Simulation summary

Crystal & System & Method & Result \\
\hline
solid Ga2(C11H19N2)(OMe)(Me)4 (C11H19N2 has SMILES CC(C)(C)c1cc(C(C)(C)C)[n-]n1) & molecular crystal, space group P21/c, 4 formula units per primitive cell & rev-vdW-DF2 & average gallium–nitrogen bond length 2.028 Å; average gallium–oxygen bond length 1.966 Å; average gallium–carbon bond length 1.981 Å; min. intermol. C-H dist. 2.71 Å; smallest intermolecular H–H separation 2.14 Å; min. intermol. N-H dist. 2.84 Å \\
solid Ga2(NMe2)4(Me)2 & molecular crystal, space group P21/c, 4 formula units per primitive cell, an ordered model of a disordered crystal & rev-vdW-DF2 & average gallium–nitrogen bond length 1.988 Å; average gallium–carbon bond length 1.975 Å; min. intermol. C-H dist. 2.67 Å; smallest intermolecular H–H separation 2.12 Å; min. intermol. N-H dist. 2.67 Å; min. intermol. Ga-C dist. 4.12 Å \\
solid Ga2(hmds)2(C7H17N2)2H2 (C7H17N2 has SMILES CN(C)CC(C)(C)C[NH-]) & molecular crystal, space group P21/c, 2 formula units per primitive cell & rev-vdW-DF2 & average gallium–nitrogen bond length 1.979 Å; smallest intermolecular H–H separation 2.17 Å; min. intermol. C-H dist. 2.88 Å; smallest intermolecular C–C separation 3.53 Å \\
solid Ga(C12H22N3)(Me)2 (C12H22N3 has SMILES CN(C)Cc1ccc(CNC(C)(C)C)[n-]1) & molecular crystal, space group P21/c, 4 formula units per primitive cell, hypothetical packing copied from the Al analogue & rev-vdW-DF2 & average gallium–nitrogen bond length 2.088 Å; average gallium–carbon bond length 1.984 Å; min. intermol. C-H dist. 2.25 Å; smallest intermolecular H–H separation 2.13 Å; min. intermol. N-C dist. 3.26 Å; min. intermol. Ga-C dist. 4.27 Å \\